compound	space group	theory	calculated energy gap [eV]
rhombohedral CuAuF₆	R3̄	HSE	1.26
monoclinic RbKPoSe₄	Cm	HSE	1.54
orthorhombic MgAg₂In₂	Pmmn	r²SCAN	0.00
Rb3AgO3	P-1	HSE	2.85
Na3TcO5	P3121	HSE	3.04
orthorhombic Zn₂Ga₅Sn	Immm	r²SCAN	0.00
monoclinic Ca₃Ag₂Br₈	C2/m	HSE	4.38
cubic Li₃TlZn₄F₁₂	Im3̄	HSE	5.74
YZnNpO6	P-31c	r²SCAN	1.10
orthorhombic aluminum thiophosphate (AlPS₄)	I222	HSE	3.55
rhombohedral Sn₃VBr₈	R3̄m	HSE	2.62
monoclinic AgMg(SeO₃)₂	C2/m	HSE	2.11